Calculated properties

Calculations on O trapped at a vacancy of Zr in ZrC in Fm-3m (O next to 5 Zr, host C displaced off the lattice sites) with DFT (r2SCAN) yield a minimum O-Zr distance of 2.21 Å, a d(O–V_C) with the vacancy at the nearest ideal C site of 0.21 Å and an off-centre distance of O from the nearest Zr vacancy site of 2.6 Å.